HSE06 + spin-orbit coupling predicts that Zn0.875Cd0.125S0.6875Te0.3125/GaAs on GaAs(110) (remark: this method failed a lab check: barrier for electrons) has an electron barrier from the first layer into the second layer of 0.000 eV.
HSE06 + spin-orbit coupling predicts that the interface of GaAs with In0.0625Al0.25Ga0.6875As0.5P0.5, coherently strained to (001)-oriented GaAs has an electron barrier from the first layer into the second layer of 0.270 eV, a hole barrier from the first layer into the second layer of 0.315 eV, a calculated energy gap of the first layer of 1.304 eV and a calculated energy gap of the second layer of 1.889 eV.
HSE06 + spin-orbit coupling predicts that the interface of GaAs0.625P0.375 with In0.3125Ga0.6875P, coherently strained to (001)-oriented GaAs0.625P0.375 has an electron barrier from the first layer into the second layer of 0.026 eV, a hole barrier from the first layer into the second layer of 0.304 eV, a calculated energy gap of the first layer of 1.817 eV and a calculated energy gap of the second layer of 2.146 eV.
HSE06 + spin-orbit coupling gives GaAs/Al0.8125Ga0.1875As0.625P0.375 on GaAs0.9375P0.0625(001) an electron barrier from the first layer into the second layer of 0.004 eV, a hole barrier from the first layer into the second layer of 0.624 eV, a calculated energy gap of the first layer of 1.316 eV and a calculated energy gap of the second layer of 1.944 eV.
HSE06 + spin-orbit coupling predicts that the interface of AlAs0.375P0.625 with Al0.4375Ga0.5625P, coherently strained to (001)-oriented AlP has an electron barrier from the first layer into the second layer of 0.293 eV, a hole barrier from the first layer into the second layer of -0.040 eV, a calculated energy gap of the first layer of 1.952 eV and a calculated energy gap of the second layer of 2.205 eV.
HSE06 + spin-orbit coupling gives the interface of Si0.875Ge0.125 with Si, coherently strained to (001)-oriented Si0.96875Ge0.03125 an electron barrier from the first layer into the second layer of -0.055 eV, a hole barrier from the first layer into the second layer of 0.119 eV, a calculated energy gap of the first layer of 1.038 eV and a calculated energy gap of the second layer of 1.102 eV.
HSE06 + spin-orbit coupling gives MgS0.375Te0.625/AlSb on AlSb(110) (remark: this method failed a lab check: barrier for electrons) an electron barrier from the first layer into the second layer of 0.262 eV.
HSE06 + spin-orbit coupling predicts that AlAs0.4375Sb0.5625/In0.1875Ga0.8125As0.25Sb0.75 on InAs(001) has an electron barrier from the first layer into the second layer of -0.466 eV, a hole barrier from the first layer into the second layer of -0.514 eV, a calculated energy gap of the first layer of 1.336 eV and a calculated energy gap of the second layer of 0.356 eV.
a dielectric-dependent hybrid + spin-orbit coupling predicts that β-Al1.25Ga0.75O3/β-AlIn0.5Ga0.5O3 on β-AlIn0.25Ga0.75O3(010) has an electron barrier from the first layer into the second layer of -1.313 eV, a calculated energy gap of the first layer of 6.467 eV and a calculated energy gap of the second layer of 5.172 eV.
HSE06 + spin-orbit coupling gives the interface of GaAs0.375Sb0.625 with InAs0.4375Sb0.5625, coherently strained to (001)-oriented GaSb (remark: a layer has next to no gap) an electron barrier from the first layer into the second layer of -0.211 eV, a hole barrier from the first layer into the second layer of -0.026 eV, a calculated energy gap of the first layer of 0.254 eV and a calculated energy gap of the second layer of 0.017 eV.
HSE06 + spin-orbit coupling gives the interface of AlP0.875Sb0.125 with In0.3125Ga0.6875P, coherently strained to (001)-oriented Al0.375Ga0.625P an electron barrier from the first layer into the second layer of 0.542 eV, a hole barrier from the first layer into the second layer of -0.091 eV, a calculated energy gap of the first layer of 1.547 eV and a calculated energy gap of the second layer of 1.998 eV.
a dielectric-dependent hybrid + spin-orbit coupling predicts that the interface of BaTiO3 with PbTiO3, coherently strained to (001)-oriented PbTiO3 (remark: this method failed a lab check: barrier for electrons) has an electron barrier from the first layer into the second layer of 0.110 eV.
HSE06 + spin-orbit coupling gives InP/InAs0.5P0.5 on InP(001) an electron barrier from the first layer into the second layer of -0.232 eV, a hole barrier from the first layer into the second layer of -0.318 eV, a calculated energy gap of the first layer of 1.384 eV and a calculated energy gap of the second layer of 0.834 eV.
a dielectric-dependent hybrid + spin-orbit coupling gives the interface of LaScO3 with SrHfO3, coherently strained to (001)-oriented LaScO3 (remark: this method failed a lab check: barrier for electrons) an electron barrier from the first layer into the second layer of -0.283 eV.
HSE06 + spin-orbit coupling gives the interface of In0.125Ga0.875As0.6875P0.3125 with Ge, coherently strained to (110)-oriented Ge (remark: this method failed a lab check: barrier for electrons) an electron barrier from the first layer into the second layer of -0.039 eV.
a dielectric-dependent hybrid + spin-orbit coupling gives the interface of BiAl0.75Sc0.25O3 with AgSbO3, coherently strained to (001)-oriented AgSbO3 (remark: this method failed a lab check: barrier for electrons) an electron barrier from the first layer into the second layer of -2.059 eV.
a dielectric-dependent hybrid + spin-orbit coupling predicts that the interface of Ba0.5Sr0.5HfO3 with LaYO3, coherently strained to (001)-oriented LaYO3 (remark: this method failed a lab check: barrier for electrons) has an electron barrier from the first layer into the second layer of 1.238 eV.
HSE06 + spin-orbit coupling predicts that In0.625Al0.375Sb/InSb on In0.75Al0.25Sb(001) has an electron barrier from the first layer into the second layer of -0.392 eV, a hole barrier from the first layer into the second layer of -0.187 eV, a calculated energy gap of the first layer of 0.682 eV and a calculated energy gap of the second layer of 0.103 eV.
HSE06 + spin-orbit coupling gives the interface of AlAs0.3125P0.6875 with In0.4375Ga0.5625P, coherently strained to (001)-oriented GaAs an electron barrier from the first layer into the second layer of 0.378 eV, a hole barrier from the first layer into the second layer of -0.304 eV, a calculated energy gap of the first layer of 1.880 eV and a calculated energy gap of the second layer of 1.955 eV.
HSE06 + spin-orbit coupling predicts that the interface of AlN with In0.0625Al0.6875Ga0.25N, coherently strained to (0001)-oriented AlN has an electron barrier from the first layer into the second layer of -0.859 eV, a calculated energy gap of the first layer of 5.636 eV and a calculated energy gap of the second layer of 4.302 eV.
HSE06 + spin-orbit coupling gives the interface of Zn0.5Cd0.5S with Hg0.375Zn0.625S, coherently strained to (001)-oriented ZnSe an electron barrier from the first layer into the second layer of -0.425 eV, a hole barrier from the first layer into the second layer of -0.309 eV, a calculated energy gap of the first layer of 2.570 eV and a calculated energy gap of the second layer of 1.836 eV.
a dielectric-dependent hybrid + spin-orbit coupling predicts that the interface of K0.5Ag0.5TaO3 with KTa0.5Nb0.5O3, coherently strained to (001)-oriented K0.5Ag0.5TaO3 (remark: this method failed a lab check: barrier for electrons) has an electron barrier from the first layer into the second layer of -0.467 eV.
a dielectric-dependent hybrid + spin-orbit coupling gives β-Ga2O3/β-Al1.5Ga0.5O3 on β-Al0.5Ga1.5O3(001) an electron barrier from the first layer into the second layer of 1.317 eV, a calculated energy gap of the first layer of 5.150 eV and a calculated energy gap of the second layer of 6.753 eV.
a dielectric-dependent hybrid + spin-orbit coupling gives the interface of BaSn0.25Ti0.75O3 with PbHfO3, coherently strained to (001)-oriented PbHfO3 (remark: this method failed a lab check: barrier for electrons) an electron barrier from the first layer into the second layer of 0.702 eV.